First-principles data

CaU2O2Cl10 in P-1, (001) surface; HSE06, with the vacuum from r2SCAN+rVV10; hybrid-functional (HSE06) electron affinity at the most stable facet: 5.71 eV
Ag₄Nb₅MoO₁₅F₅(100) slab in P1, #1; HSE06, with the vacuum from r2SCAN+rVV10; hybrid-functional (HSE06) electron affinity at the most stable facet: 6.63 eV